DFT results

Calculations on the C15 CaAl2 (210) surface with r2SCAN yield a work function of 3.4 eV.
Calculations on the (100) surface of Hf5CrSb2 in I4/mcm with r2SCAN yield a work function of 4.1 eV.
With r2SCAN, we obtain for the U2GaAl3 (10-17) surface in R-3m, rhombohedral a work function of 3.5 eV.
With r2SCAN, we obtain for the BaAu4Sn12 (310) surface in Im-3, cubic a work function of 4.3 eV.
With r2SCAN, we obtain for the MnFe5Al6 (100) surface in Cmmm, orthorhombic a work function of 4.5 eV.
Calculations on the Y2Hf2N3 (201) surface in C2/m, monoclinic with r2SCAN yield a work function of 3.2 eV.
Calculations on the TiCuGa2 (101) surface in P4/mmm, tetragonal with r2SCAN+rVV10 yield a work function of 4.3 eV.
With r2SCAN, we obtain for the BaCu4S4 (211) surface in I4/m, tetragonal a work function of 4.6 eV.
With r2SCAN, we obtain for the SrAg8In4 (001) surface in I4/mmm, tetragonal a work function of 4.0 eV.
Calculations on the Mn2CoSn (100) surface in Imm2, orthorhombic with r2SCAN yield a work function of 3.9 eV.
Calculations on the Ir3InGa2 (11-20) surface in P-3m1, trigonal with r2SCAN yield a work function of 5.0 eV.
With r2SCAN+D4, we obtain for the ZrNb2Te6 (20-1) surface in C2/m, monoclinic a work function of 4.9 eV.
With r2SCAN+rVV10, we obtain for the C14 ScRu2 (10-10) surface a work function of 3.7 eV.
Calculations on the Li2Mg2Ag5 (2-10) surface in P-1, triclinic with r2SCAN yield a work function of 3.6 eV.
With r2SCAN, we obtain for the LaMn2Si2 (001) surface in I4/mmm, tetragonal a work function of 2.2 eV.
With r2SCAN, we obtain for the Tb2Zn2Ga3 (111) surface in Cmcm, orthorhombic a work function of 3.8 eV.
With r2SCAN, we obtain for the (130) surface of Zr4CuN2 in Cmcm a work function of 3.5 eV.
Calculations on the (100) surface of HfRuBi in F-43m with r2SCAN yield a work function of 3.9 eV.
With r2SCAN, we obtain for the Sc3PtGe3 (10-1) surface in C2/m, monoclinic a work function of 3.5 eV.
With r2SCAN, we obtain for the Hf2InN (10-13) surface in P63/mmc, hexagonal a work function of 4.0 eV.
Calculations on the hexagonal zirconium monophosphide (10-10) surface with r2SCAN yield a work function of 4.0 eV.
Calculations on the SrPdGa2 (130) surface in Cmcm, orthorhombic with r2SCAN yield a work function of 3.5 eV.
With r2SCAN, we obtain for the SmPtSi (110) surface in I41md, tetragonal a work function of 3.8 eV.
Calculations on the Ti3CN2 (105) surface in Immm, orthorhombic with r2SCAN yield a work function of 2.9 eV.